DFT results

crystal, symmetry, functional, d_NN(Fe–Si) [Å], d_NN(Sm–Fe) [Å]
SmFeSi, "P4/nmm, no. 129", r²SCAN, 2.42, 2.99